Simulation summary

We ran r2SCAN on NbV₃As₄Te₄ (C2) and found that its ΔHf is -0.39 eV/atom. We ran PBEsol on the Ba₂PtSi(010) surface (Amm2) (10.1-Å-thick slab) and found that its E_vac − EF is 2.56 eV. When an aluminum substitutional on cobalt in cubic Laves phase TiCo₂ (1 of 16 replaced) is calculated with PBEsol, the N(E) within ~0.4 eV of EF is 1.371 states/eV per atom. When Rb2TeBr6 (I4/m) is calculated with r2SCAN, the volume per atom is 35.7 A^3/atom. We ran PBEsol on the IrAsTe(110) surface (P2₁/c) (13.1-Å-thick slab) and found that its γ_surf is 1.56 J m⁻². We ran BEEF-vdW on the Sc₅As₄Se(110) surface (I4/m) (18.1-Å-thick slab) (remark: doubtful: it includes the strain energy of another functional's geometry) and found that its γ_surf is 1.11 J m⁻². We ran MS-PBEl on the Ir₅Pt(101) surface (P4/mmm) (10.6-Å-thick slab) and found that its E_vac − EF is 5.06 eV. When the Ba₂HfSe₄(100) surface (I4/mmm) (7.7-Å-thick slab) is calculated with HISS, the calculated direct band gap is 2.142 eV. When tin disulfide (Pa3̄) is calculated with r2SCAN, the ΔHf is -0.24 eV/atom. Measurements on SnS2 (berndtite, P-3m1) find a formation enthalpy of -153.6 kJ/mol (298 K). We ran HSE06 on a neutral vacant nickel site in Y₂CoNiB₂N₂ (P4̄m2) (32-atom supercell, referenced to the pure elements) (remark: doubtful: it includes the strain energy of another functional's geometry) and found that its ΔEf is 2.91 eV. When a rhodium substitutional on cobalt in Ir₂CoPt (P4mm) (1 of 8 replaced) is calculated with PBEsol, the N(E) within ~0.4 eV of EF is 1.183 states/eV per atom, the spin polarisation near the Fermi level is -11.09 %, the net spin magnetic moment per cell is 10.34 Bohr magnetons and the maximum site-projected spin moment is 1.502 Bohr magnetons. We ran MACE-MPA-0 (machine-learned potential) on neutral titanium on the aluminum site in BaAl₂Ti₂O₈ (P3̄) (26-atom supercell, referenced to the pure elements) and found that its ΔEf is 0.12 eV. When the mitrofanovite Pt₃Te₄(112̄0) surface (8.0-Å-thick slab) is calculated with r2SCAN, the γ_surf is 0.84 J m⁻². We ran HSE06 on ordered Hf₀.₇₅Zr₀.₂₅CoNiIn (P4̄3m) and found that its ΔHf is -0.52 eV/atom. When the BiTeS(001) surface (C2/m) (11.3-Å-thick slab) is calculated with PBEsol, the IP is 4.35 eV. When Ti₄AlSb (C2/m) is calculated with MACE-MPA-0 (machine-learned potential), the min. optical phonon freq. at Γ (imag. as negative) is 108.6 cm⁻¹. We ran HSE03 on the (11-20) surface of Pt3Ni (R-3m) (4.1 Å film) and found that its E_vac − EF is 4.71 eV. When ordered Pt₃Si₀.₂₅Ge₀.₇₅ (Cm) is calculated with MS-PBEl (remark: doubtful: it includes the strain energy of another functional's geometry), the ΔE_mix vs. C2/m Pt₃Si and C2/m Pt₃Ge is 2.881 meV atom⁻¹. We ran PET-OMat-S (machine-learned potential) on Ga₂Sn₂Bi (I4/mmm) and found that its elastic modulus C11 is 44.10 GPa, its elastic modulus C12 is 48.59 GPa, its elastic modulus C13 is 33.68 GPa, its elastic modulus C33 is 60.90 GPa and its elastic modulus C44 is 2.92 GPa. When the hexagonal terbium(III) oxide(0001) surface (5.8-Å-thick slab) is calculated with HSE06 (remark: doubtful), the E_vac − E_CBM is 2.11 eV. We ran r2SCAN on the (11-20) surface of GaAl3As3Sb (P3m1) (4.1 Å film) and found that its γ_surf is 0.55 J m⁻². When neutral germanium on the magnesium site (14-fold site) in ordered MgRh₂Sn₀.₅Ge₀.₅ (P4/mmm) (32-atom supercell, referenced to the pure elements) is calculated with HSE06 (remark: doubtful: it includes the strain energy of another functional's geometry), the ΔEf is 1.68 eV. When neutral magnesium on the rhodium site in CaMg₈Rh₄ (C2/m) (26-atom supercell) is calculated with r2SCAN, the average displacement of first-nearest-neighbor atoms away from the defect site is 0.097 Å and the maximum host-atom displacement is 0.186 Å. We ran HSE06 on W₅MoIr₅Cu (Pm) and found that its N(E) within ~0.4 eV of EF is 0.459 states/eV per atom. When ZrTi₂TaGe₂ (P4mm) is calculated with r2SCAN, the elastic modulus C33 is 306.9 GPa, the elastic modulus C44 is 88.30 GPa, the Voigt-Reuss-Hill Poisson ratio ν_VRH is 0.288, the polycrystalline longitudinal sound velocity is 5.544 km/s, the transverse elastic wave velocity in the polycrystal is 3.025 km/s and the Debye temperature ΘD from the average sound velocity is 390.2 K. When neutral indium on the arsenic site in Ta₄InC₂As (P6̄m2) (32-atom supercell, referenced to the pure elements) is calculated with PBEsol, the ΔEf is 1.99 eV. When a bromine substitutional on selenium (8-fold site) in CmSe₂ (P4/nmm) (1 of 16 replaced) is calculated with HISS, the maximum site-projected spin moment is 6.856 Bohr magnetons. We ran HSE06 on a selenium substitutional on sulfur (site 2 of 2) in ordered AgAlS₁.₅Te₀.₅ (C2) (16.7% Se doping) and found that its a is 12.16 Å, its lattice parameter b is 5.876 Å, its cell length c is 6.043 Å, its average distance from the impurity site to the 4 nearest atoms is 2.553 Å and its lattice volume change on a per-atom basis is 1.827 %. We ran rev-vdW-DF2 on neutral lead on the sulfur site (site 3 of 5) in Pb₃Cd₃S₅Se (P1) (24-atom supercell, referenced to the pure elements) (remark: doubtful: it includes the strain energy of another functional's geometry) and found that its ΔEf is 3.35 eV. We ran MACE-MPA-0 (machine-learned potential) on ordered Mg₀.₇₅Zn₀.₂₅O (Cmmm) and found that its ΔHf is -2.49 eV/atom. We ran GAM on the cadmium metastannate(112̄0) surface (R3c) (5.5-Å-thick slab) and found that its IP is 5.94 eV. When Cd substituting for Pt in PtN2 (Pa-3) (1 in 16) is calculated with r2SCAN, the substitution energy is 2.55 eV.